First-principles data

r2SCAN meta-GGA gives a Si dangling bond backed by two Si and one O, with the dangling-bond Si swapped for As, near the Al2O3 interface on Si(001) (depth 0.6 Å in the Si, lower (001) face against Al2O3, interface 2) (remark: one site in one model; shallow levels aren't counted) an equilibrium charge state at EF = E_VBM of Si of -1 e and a charge state of lowest formation energy at the Si conduction band minimum of -2 e.